Calculated properties

Compound; Symmetry; Case; Functional; Remark; Result; observed
Pt3Pd3Ag3CdIn2; #35; -; HSE06; -; volume 16.8 Å³ per atom; -
aluminum(III) oxide; #36; (001)-plane biaxial strain: +3%; PET-OMat-S (machine-learned potential); -; "mean lattice thermal conductivity at 300 K 37.89 W/(m K); mean lattice thermal conductivity at 300 K with a single isotope of each element 37.97 W/(m K)"; unstrained Al2O3 (phase not stated): thermal conductivity = 0.4 W/(cm K) (ceramic, 99.5% Al2O3)
Cs2TeCl4IBr; #107; -; r2SCAN+D3(BJ)-ATM; -; "hole mass (harmonic mean over directions) 1.378 m_e; highest zone-centre vibration of the computed cell 263.7 cm⁻¹"; -
La2GaSi2; #127; -; HISS; doubtful: the k-mesh, or the interpolation on it, may be too coarse; density of states within about 0.2 eV of the Fermi level 0.399 states/eV per atom; -
Ge5C; #4; -; PBEsol; -; volume 17.0 Å³ per atom; -
Cs2SrMg2S4; #12; (001)-plane biaxial strain: +1.6%; GLLB-SC; -; theoretical band gap 5.52 eV; -
RbBe4As3; P4/mmm; -; PBEsol; -; formation energy -0.25 eV per atom; -
MgAc2O4; #139; -; N12; -; "elastic constant C13 96.80 GPa; elastic constant C33 246.7 GPa; elastic constant C44 80.76 GPa; Poisson's ratio (Hill average) 0.261; longitudinal speed of sound in a polycrystal 5.264 km/s; transverse speed of sound in a polycrystal 2.995 km/s"; -